Relaxed structures from a DFT study of the etch step (*O)2Si(CH3)2 + H2O(g) → (*O)2Si(CH3)(OH) + CH4(g) (H2O replacing CH3) on amorphous SiO2 with 4.1 Si-CH3 per nm²

They can include metastable forms, forms that only their symmetry keeps from distorting, and reference structures, such as a clean host or a free molecule. Many lattices were held, and may come from another functional. Learned potentials proposed many of the starting structures, and made any amorphous part.

A slab (6 C, 26 H, 55 O and 29 Si atoms), relaxed in r2SCAN+rVV10 with the first 34 atoms held:
116
Lattice="12.0481 0 0 -0.1842 12.0409 0 0 0 25" pbc="T T F"
H 6.495 8.504 6
H 1.397 2.37 6.221
H 5.891 4.253 6.189
H 11.44 11.547 6.235
O 0.269 11.591 6.618
O 0.771 2.226 6.933
O 8.161 3.645 7.092
H 10.633 4.226 7.212
Si 6.606 3.958 7.436
Si 6.571 8.685 7.449
Si 0.771 0.764 7.654
O 7.192 10.182 7.744
H 2.94 4.14 7.884
Si 9.444 3.98 8.027
O 5.941 2.668 8.148
O 7.549 7.546 8.092
O 5.076 8.57 8.086
O 2.237 0.405 8.21
O 6.488 5.182 8.481
O 9.145 0.083 8.704
O 11.695 0.874 8.784
O 9.067 5.368 8.81
O 3.884 10.753 8.875
O 9.703 2.679 8.951
Si 7.654 6.183 8.968
Si 7.948 10.878 9.001
Si 3.326 0.06 9.347
Si 10.2 1.178 9.301
Si 4.285 9.267 9.312
O 8.806 9.659 9.647
O 2.968 8.441 9.835
O 6.863 11.426 10.101
O 5.329 9.28 10.562
O 2.308 11.819 10.685
Si 2.997 4.304 9.335
O 2.986 5.899 9.482
O 4.468 1.167 9.657
Si 5.353 2.52 9.663
O 4.371 3.753 9.988
O 1.783 3.621 10.167
O 7.329 6.449 10.531
Si 2.841 7.032 10.594
O 6.518 2.626 10.803
O 10.329 1.082 10.902
Si 9.224 9.485 11.204
O 1.416 6.825 11.339
O 10.699 10.057 11.443
O 11.711 3.268 11.569
O 4.15 7.023 11.581
Si 1.283 3.34 11.687
O 9.048 7.971 11.71
Si 7.102 11.447 11.712
O 9.019 3.14 11.813
Si 10.445 2.334 11.931
Si 4.982 8.404 11.919
Si 7.578 2.4 12.007
Si 7.708 7.088 11.967
Si 2.027 0.322 12.133
O 7.92 0.833 12.069
O 8.198 10.347 12.095
O 1.975 1.955 12.215
O 0.338 11.862 12.362
O 6.423 7.961 12.51
O 1.643 4.602 12.671
O 5.878 11.209 12.737
H 4.712 5.363 12.798
Si 1.166 6.161 12.811
O 3.96 9.247 12.843
Si 11.447 10.622 12.759
O 8.062 5.999 13.083
O 0.314 9.369 13.213
O 2.798 11.665 13.246
O 10.733 1.788 13.411
H 5.509 4.179 13.374
O 11.717 6.209 13.448
O 7.026 2.739 13.506
O 4.798 4.799 13.577
O 1.951 7.215 13.791
Si 3.381 10.307 13.933
O 10.396 11.217 13.863
H 10.367 4.33 14.187
H 8.883 3.473 14.297
Si 1.158 8.555 14.332
Si 5.992 11.193 14.401
Si 10.302 0.675 14.509
Si 8.554 5.871 14.648
H 7.119 9.089 14.714
H 8.323 10.367 14.716
O 8.738 1.004 14.837
C 9.446 4.259 14.77
O 6.19 0.683 14.899
Si 7.32 1.828 14.88
O 2.263 9.59 14.865
O 4.569 10.649 14.944
Si 11.324 6.649 15.011
O 9.735 6.974 15.001
C 7.321 10.109 15.049
H 6.24 5.604 15.433
O 0.069 8.036 15.404
H 6.841 7.235 15.716
H 0.324 0.711 15.811
H 9.706 3.965 15.785
H -0.066 4.383 15.835
C 7.114 6.177 15.756
C 11.308 0.835 16.035
H 7.292 10.12 16.143
C 11.942 5.398 16.23
C 7.051 2.794 16.417
H 6.072 3.278 16.359
H 11.171 1.814 16.502
H 0.909 5.688 16.519
H 7.794 3.55 16.651
H 11.032 0.069 16.764
H 7.343 5.938 16.798
H 11.335 5.39 17.139
H 7.012 2.077 17.243
